Simulation summary

Q: What does DFT-PBEsol give for La2S3 [Fddd]?
A: The formation energy per atom is -2.10 eV/atom.
As measured, La2S3 (phase not stated) has a formation enthalpy of -1284 kJ/mol (298 K).